Calculated properties

Within r²SCAN + Boltzmann transport with a constant mean free path, BiPdTe in P213 (r2SCAN structure) (remark: this method missed its lab check; without dispersion, so weakly bound layers or chains may lie too far apart; the mean Hall coefficient's sign depends on the scattering that is assumed; the bands' parts of the mean Hall coefficient nearly cancel, so unequal scattering could change even its sign) is found to have an ordinary weak-field Hall coefficient at 295 K (negative if electron-like) of 1.70 ×10⁻¹⁰ m³/C. Within HSE06 + Boltzmann transport with a constant relaxation time, full-Heusler Ni2TiIn (at the r2SCAN equilibrium geometry) (remark: the same calculation in r2SCAN missed its lab check on Hall coefficients for a constant mean free path; the lattice has imaginary phonons at 295 K in one or more functionals; the mean Hall coefficient's sign depends on the scattering that is assumed) is found to have an ordinary weak-field Hall coefficient at 295 K (negative if electron-like) of 1.09 ×10⁻¹⁰ m³/C. fcc iridium in Fm-3m, #225 (at the r2SCAN equilibrium geometry) was studied in PBEsol + Boltzmann transport with a constant relaxation time (remark: the same calculation in r2SCAN missed its lab check on Hall coefficients for a constant mean free path; the mean Hall coefficient's sign depends on the scattering that is assumed), where its ordinary weak-field Hall coefficient at 295 K (negative if electron-like) equals 0.382 ×10⁻¹⁰ m³/C. Within r²SCAN with spin–orbit coupling + Boltzmann transport with a constant relaxation time, hexagonal barium titanium selenide (at the r2SCAN equilibrium geometry) (remark: the same calculation in r2SCAN missed its lab check on Hall coefficients for a constant mean free path; without dispersion, so weakly bound layers or chains may lie too far apart; so anisotropic that a polycrystal's value can lie far from the mean) is found to have an ordinary weak-field Hall coefficient at 295 K (negative if electron-like) (field along a) of -45.4 ×10⁻¹⁰ m³/C, an ordinary weak-field Hall coefficient at 295 K (negative if electron-like) (field along c) of 188 ×10⁻¹⁰ m³/C and an ordinary weak-field Hall coefficient at 295 K (negative if electron-like) (averaged over directions) of 32.3 ×10⁻¹⁰ m³/C.